CaRuO3, thin (001)-oriented layer, about 8 Å thick | DFT-r2SCAN | total magnetic moment per atom 0.40 μB per atom
Pb4GeSe5 (I4), (110)-oriented surface, 13.4 Å film | SOGGA (remark: doubtful: it includes the strain energy of another functional's geometry) | surface energy γ 0.35 J/m^2
HfMoO4 (I41/amd), (110)-oriented surface, 3.5 Å film | DFT-PBEsol | E_vac − E_VBM 3.38 eV
PtPdTeSe3 (Pc), (010)-oriented surface, 6.0 Å film | MGGAC | electron work function 4.89 eV
VCr7 (I4/mmm) | DFT (LDA) | mean density of states in a window of roughly ±0.2 eV centred on EF 0.621 states/eV per atom
HgTlCl (P4/nmm), (100)-oriented surface, 6.5 Å film | DFT-r2SCAN | E_vac − E_VBM 5.68 eV
Ti2NbZn3 (P4/mmm), (110)-oriented surface, 6.0 Å film | DFT (LDA) | calculated Eg 0.00 eV
YGaCO (C2/m) | SevenNet-0 (machine-learned potential) | volume 13.9 Å³ per atom
stannite Cu2ZnGeTe4, cobalt substituting for copper, 1 in 8 | MS1 (remark: doubtful: it includes the strain energy of another functional's geometry) | energy of substitution 0.32 eV
Zr2TiNb3N6 (P3m1), neutral nitrogen vacancy (site 1 of 6), 48-atom cell, from the pure elements | r2SCAN+SOC | energy of formation 3.34 eV
Mn2Sn3O8 (C2/m) | HSE12s | highest spin magnetic moment among all atomic sites 4.405 μB
Sb2Se (P-3m1), neutral boron interstitial defect, 36-atom cell, Sb-rich | DFT (LDA) (remark: doubtful: it includes the strain energy of another functional's geometry) | energy of formation 2.35 eV
Ta4SiSe8 (F-43m), (001) surface, 10.3 Å film | MVS | EA 4.12 eV
In2BiTe (Cmcm), (001) surface, 9.2 Å film | DFT-PBEsol | surface energy γ 0.30 J/m^2
Mn2GaGe (I4mm), (110)-oriented surface, 7.7 Å film | HSE03 | mean density of states in a window of roughly ±0.2 eV centred on EF 0.434 states/eV per atom | DOS spin polarization near EF -39.83 % | highest spin magnetic moment among all atomic sites 4.179 μB
CrGe2F6 (P-1), ultrathin sheet, 1 layer | HSE06+SOC | highest spin magnetic moment among all atomic sites 3.753 μB | largest magnitude of the atomic orbital moment μL 0.032 μB